crystal; case; theory; remark; result
bare W(100); one impact of a neutral 25 eV He atom, incident along the normal, on a line that passes 0.53 Å from W at the top and 1.73 Å from W 1.5 Å below the top, slab at 0 K, depths below the host's highest atom, negative above it; r²SCAN molecular dynamics; one trajectory, not a mean; "kinetic energy of the slab (at 13.1 fs) 1.23 eV; kinetic energy of the slab (at 17.1 fs) 1.22 eV; kinetic energy of the slab (at 20.9 fs) 1.16 eV; kinetic energy of the slab (at 24.8 fs) 1.08 eV; kinetic energy of the slab (at 28.6 fs) 0.98 eV; kinetic energy of the slab (at 69.1 fs) 0.45 eV"
pristine Pt(111); one impact of a neutral 4 eV Xe atom, θi = 45° from the normal, impact parameters b1 = 1.08 Å and b2 = 1.87 Å (both top-layer Pt), Ts = 0 K, depth = 0 at the topmost host atom, negative above; r²SCAN molecular dynamics; one trajectory, not a mean; "kinetic energy of the slab (at 1.3 fs) 0.00 eV; kinetic energy of the slab (at 27.2 fs) 0.00 eV; kinetic energy of the slab (at 53.6 fs) 0.00 eV; kinetic energy of the slab (at 80.1 fs) 0.00 eV; kinetic energy of the slab (at 107.4 fs) 0.02 eV; kinetic energy of the slab (at 137.1 fs) 0.20 eV"